Calculated properties

compound & space group & system & functional & remark & A(¹⁹⁷Au) principal value (smallest in magnitude) [MHz] & intermediate-magnitude principal value of the ¹⁹⁷Au hyperfine tensor [MHz] & principal component of the ¹⁹⁷Au HFC tensor with the largest absolute value [MHz] & core-polarization contribution to the isotropic ¹⁹⁷Au hyperfine coupling [MHz] \\
\hline
ordered Hf$_{0.5}$Zr$_{0.5}$O$_2$ & Pc, #7 & substitutional gold impurity at the hafnium site, polar orthorhombic phase, Hf and Zr in alternate (001) planes, charge -2, spin 1/2, about C1 symmetry, nucleus: Au with 4 O at 2.09 to 2.24 Å, part of the defect and with the most spin & HSE06 & transition-metal guests' couplings missed their lab check; the orbital term is left out, and may be large & -173 & -177 & -253 & -102 \\